Be4P2Te in I-4m2 | hybrid DFT (HSE06) | theoretical smallest valence-to-conduction band separation at the same k-point 1.68 eV | ρ 3.46 g cm⁻³ | energy relative to competing phases 53 meV/atom
PbBi2CdO6 in R3 | hybrid DFT (HSE06) | theoretical band-gap energy 2.73 eV
MoPoO4(SeO3) in P3m1 | r2SCAN+D4 | magnetization M 0.00 μB per atom
TaPtTe5 in Cmcm | r2SCAN+rVV10 | ρ 8.52 g cm⁻³ | energy relative to competing phases -9 meV/atom | cohesive energy 4.24 eV/atom | DOS at E_F 0.20 per eV per atom
PbThF₆ in P-6m2, #187 | r2SCAN+rVV10 | volume 14.0 Å^3/atom
ximengite (BiPO₄) | DD-r2SCANH with spin-orbit coupling | theoretical band-gap energy 6.34 eV; vs experimental value: BiPO4 (phase not stated): optical gap 4.2 eV (Tauc-type extrapolation, hydrothermal powder, UV-Vis diffuse reflectance)
RhPt₂Bi₃ in P3m1, #156 | r2SCAN+D4 | theoretical band-gap energy 0.00 eV
InSeBr in Pmn2₁, #31 | r2SCAN+rVV10 | magnetization M 0.00 μB per atom
NaPtH2 in R-3m | DFT (r2SCAN) | volume 10.7 Å^3/atom
NbAg₄S₂ in P321, #150 | r2SCAN+rVV10 | ΔE_f -0.52 eV/atom
LiN in Pmmm, #47 | DFT (r2SCAN) | ρ 1.92 g cm⁻³ | energy relative to competing phases -43 meV/atom | cohesive energy 3.57 eV/atom | DOS at E_F 0.20 per eV per atom
Li₃MoF₅ in Cm, #8 | r2SCAN+U | volume 11.4 Å^3/atom
SrGa₂O₄ in Fd-3m, #227 | DFT (r2SCAN) | electron effective mass 0.31 m₀
Bi2Hg3Se2Cl8 in C2/m | hybrid DFT (HSE06) | theoretical smallest valence-to-conduction band separation at the same k-point 4.15 eV
Sr2Cu2O5 in Pbam | r2SCAN, from the Fermi surface | mean plasma energy ħω_p 1.48 eV
BaPtSi₃ in I4mm, #107 | DFT (r2SCAN) | volume 19.7 Å^3/atom
PdH in Fm-3m | DFT (r2SCAN) | ΔE_f -0.06 eV/atom
Cu₃Sn₄Te₂I₇ in P3m1, #156 | HSE06+D3 | ΔE_f -0.34 eV/atom
PbSnI4 in Pmm2 | r2SCAN+rVV10 | volume 42.4 Å^3/atom
CaAu₅ in P6/mmm, #191 | DFT (r2SCAN) | ΔE_f -0.43 eV/atom
Li2TiN2 in P-3m1 | DFT (r2SCAN) | ρ 3.38 g cm⁻³ | energy relative to competing phases 27 meV/atom
Ta₂WOs in Fm-3m, #225 | DFT (r2SCAN) | intraband plasma energy at the r2SCAN level 3.78 eV | r2SCAN resistivity of a square wire of width 8 nm at 300 K 34.4 μΩ-cm | phonon-limited resistivity at 77 K from the Ziman formula (r2SCAN) 1.22 μΩ-cm | temperature coefficient of the phonon-limited resistivity at 300 K in r2SCAN 0.366 % per K | Drude mean free time of electrons at 300 K from the r2SCAN functional 39.6 fs | ratio of the largest to the smallest principal resistivity calculated with r2SCAN 1
SrCu₂S₂ in P-3m1, #164 | DFT (r2SCAN) | ρ 5.00 g cm⁻³ | energy relative to competing phases 40 meV/atom | cohesive energy 4.18 eV/atom
NaSi2BO6 in P1 | DFT (r2SCAN) | ΔE_f -2.76 eV/atom
ordered ZrNI₀.₅Cl₀.₅ in Pmmn, #59 | HSE06 with spin-orbit coupling | theoretical band-gap energy 2.12 eV
CaLuRh₄ in F-43m, #216 | DFT-PBEsol | magnetization M 0.00 μB per atom
Ba₂GaSi₃ in P3m1, #156 | DFT-PBEsol | phonon-limited electrical resistivity at 300 K in the lowest-resistivity direction 41.14 μΩ-cm | resistivity anisotropy ρ_max/ρ_min 3.16 | electron-phonon resistivity at 77 K in the Ziman approximation 8.87 μΩ-cm | relative temperature coefficient of the electron-phonon resistivity, d(ln ρ)/dT, at 300 K 0.36 % per K | Drude relaxation time at 300 K 9.0 fs | ħω_p (PBEsol) 3.20 eV
B3 BeS | PBEsol, quasi-harmonic to first order | average linear thermal expansion coefficient at 300 K (PBEsol) 6.2 10⁻⁶/K | average α_L (PBEsol, 300–1000 K) 8.5 10⁻⁶/K | GGA-PBEsol mean Grüneisen coefficient at 300 K 0.83 | PBEsol thermal pressure coefficient at 300 K 1.75 MPa/K
Ac₂PI in R-3m, #166, wavelength: 633, thickness: 10 | DFT (r2SCAN) | smallest eigenvalue of the plasma frequency tensor 1.25 eV | reflectance at 633 nm 48 % | −ε_1/ε_2 at 633 nm 0.56 | perceptual lightness L* 60 | CIELAB red–green component 16 | b* component in CIE L*a*b* color space 27
YbRuH3 in Pm-3m | DFT (r2SCAN) | volume 9.4 Å^3/atom
Li₂RuSi in R-3m, #166 | DFT (r2SCAN) | ρ 4.56 g cm⁻³ | energy relative to competing phases 15 meV/atom | cohesive energy 3.98 eV/atom | DOS at E_F 0.18 per eV per atom
Ti₄NbC₄N in R-3m, #166 | DFT (r2SCAN) | ΔE_f -1.13 eV/atom